Calculated properties

crystal  space group  case  theory  remark  result  experiment
Pd3Te2  R32  -  r²SCAN  -  density 8.86 g/cm³; cohesive energy 3.77 eV/atom; states at Fermi level 0.335 per eV per atom  Pd3Te2 (Rh3Te2 type, Cmcm): density 9.87 g/cm³ (X-ray density, X-ray diffraction)
BeCu₂GeSe₄  I4̄, #82  -  r²SCAN  -  density 5.38 g/cm³; energy above competing phases 8 meV/atom; cohesive energy 3.65 eV/atom  -
Ca₅B₃O₉F  Cm, #8  -  r2SCANh  without LO-TO splitting  highest zone-center phonon 1360 cm-1  -
Ni₂SmSb₂  P4/nmm, #129  (112) face, no spin  r2SCAN+rVV10  -  work function 4.2 eV  -
In₅Cu₂Zr₄  P2/m, #10  (001) face  r²SCAN  -  work function 4.2 eV  -
SiS  Cmc2₁, #36  -  QSGW  -  least direct gap by QSGW 1.85 eV  -
Bi₂Ba₄O  I4mm, #107  -  HSE  -  calculated band gap 1.1 eV  -
YNiSi3  Cmmm  -  r2SCAN, quasi-harmonic to first order  -  mean linear thermal expansion at 300 K by r2SCAN 9.3 10⁻⁶/K; mean linear thermal expansion from 300 to 1000 K by r2SCAN 10.18 10⁻⁶/K; mean Grüneisen parameter at 300 K by r2SCAN 1.53; thermal pressure coefficient at 300 K by r2SCAN 3.43 MPa/K  -